Computed values

When monoclinic β-Ga$_{2}$O$_{3}$ (C2/m) with 8.33% of the Ga atoms replaced by V (3.2×10²¹ cm⁻³) (neutral impurity under periodic boundary conditions, site surrounded by 6 O, cell held at the undoped r2SCAN lattice, without spin-orbit coupling) is calculated with r2SCAN (remark: not checked against measurements), the lowest min.-spin V d-level centroid in the CB, E − E$_{VBM}$ is 4.66 eV, the low-energy edge of the first minority-spin vanadium d level in the conduction band, referenced to the valence band top is 4.52 eV, the top of the lowest spin-minority V d-derived band in the CB, measured from the VBM is 4.88 eV, the occupancy of the lowest-energy minority-spin V d-like state in the CB is 0.0 % and the PDOS weight on V of the lowest minority-spin V-d conduction-band level is 83 %.